hexagonal La2O3, Hf_La–V_O pair, +1 charge state, on the 6-fold coordinated O site (O–La = 2.73 Å)
functional: r2SCAN
remark: such values missed their lab check, which had only other elements
initial-state La 3d binding-energy shift from the perfect crystal (one atom 3.0 Å from the defect's centre): -0.02 eV
initial-state La 3d binding-energy shift from the perfect crystal (one atom 3.1 Å from the defect's centre, the lower in value of 2 sorts there): 0.03 eV
initial-state La 3d binding-energy shift from the perfect crystal (one atom 3.1 Å from the defect's centre, the higher in value of 2 sorts there): 0.14 eV
initial-state La 3d binding-energy shift from the perfect crystal (one atom 3.2 Å from the defect's centre): -0.04 eV
initial-state La 3d binding-energy shift from the perfect crystal (one atom 4.0 Å from the defect's centre): 0.24 eV
initial-state La 3d binding-energy shift from the perfect crystal (one atom 4.3 Å from the defect's centre): -0.03 eV